First-principles data

MnAlP in Pnma by DFT-HSE06 → calculated bandgap energy 0.00 eV
Rb3NaMo2O8 in P-3m1 by DFT-r2SCAN → Rb 4p PDOS per atom integrated over occupied states 6.0, Rb 4p-band center vs. VBM (occupied states) -8.21 eV, Mo 4d PDOS per atom integrated over occupied states 3.5, Mo 4d-band center vs. VBM (occupied states) -2.97 eV, O 2p PDOS per atom integrated over occupied states 4.9, O 2p-band center vs. VBM (occupied states) -1.28 eV
Fe5O(PO4)3 in P-1 by r2SCAN+U → closest P–O contact distance 1.49 angstrom, closest Fe–O contact distance 1.87 angstrom
MgZr2Zn2 in Cmmm by DFT-r2SCAN → reflectance at 450 nm 53 %, reflectance at 550 nm 57 %, reflectance at 633 nm 60 %, reflectance at 650 nm 60 %
LaCr2P2 in I4/mmm by DFT-r2SCAN → mean imaginary dielectric constant ε₂ due to interband transitions at wavelengths of 800 to 2500 nm 19
Cs3NdAc2Te6 in C2/m by DFT-HSE06 (remark: 4f levels left out) → calculated bandgap energy 2.31 eV
BaSrZnGa in R3m by r2SCAN+rVV10 → Ba 5p PDOS per atom integrated over occupied states 6.0, occupied Ba 5p band center relative to the Fermi level -14.33 eV, Zn 3d PDOS per atom integrated over occupied states 10, occupied Zn 3d band center relative to the Fermi level -7.38 eV, Ga 4s PDOS per atom integrated over occupied states 1.7, occupied Ga 4s band center relative to the Fermi level -6.01 eV
NaBaLaH6 in P3 by DFT-r2SCAN → E_form -0.56 eV atom⁻¹
Tl2NiSnO6 in C2 by r2SCAN+U → electron effective mass m_n* (density of states) 0.19 m0, conduction band effective density of states N_c at 300 K 2.1e+18 per cm³, separation between the lowest conduction band and the next one of the same spin 2.28 eV, m_h* 3.3 m0, m*_DOS,h 5.7 m0, 300 K effective density of valence-band states N_V 3.4e+20 per cm³
SrCaCrNbO6 in Pc by r2SCAN+U → second-order elastic constant C11 302 GPa, second-order elastic constant C12 124 GPa, second-order elastic constant C13 115 GPa, second-order elastic constant C22 299 GPa, second-order elastic constant C23 103 GPa, second-order elastic constant C33 323 GPa
Cs2PbZnO4 in I-4 by DFT-r2SCAN → effective mass of electrons in the (001) plane 0.46 m0, conduction-band effective mass along c 0.41 m0
Tl3PaPu2Se6 in C2/m by r2SCAN+rVV10 → E_form -1.33 eV atom⁻¹
FrBiS2 in R-3m by DFT-r2SCAN → r2SCAN band gap without spin-orbit coupling 1.53 eV
IrTeSe2 in P1 by DFT-r2SCAN → DOS(E_F) 0.033 per eV per atom
MgAgZnGa2 in Cmcm by DFT-r2SCAN → atomic volume 17.5 Å3/atom
Zr2FeAl3 in P63/mmc by DFT-r2SCAN → net magnetization 0.00 μ_B/atom